When the (10-14) surface plane of rhombohedral LiMgF3 (space group R3c, No. 161) is calculated with DFT (r2SCAN), the surface energy σ is 0.92 J/m2.
We ran derived from HSE06, and from the study of doping limits (r²SCAN, against HSE06's band edges) on pyrochlore Sc2Ge2O7 and found that its width of the Fermi-level window between the doping limits is 2.39 eV.
We ran hybrid DFT (HSE06) on orthorhombic Rb2O2 (space group Immm, No. 71) and found that its calculated lowest direct bandgap is 3.47 eV.
In experiments on InGaO3 (C2/m), the band gap is 3.3 eV (β-Ga2O3 type, approximate). When monoclinic InGaO3 (space group C2/m, No. 12) is calculated with hybrid DFT (HSE06), the calculated band gap E_g is 3.51 eV.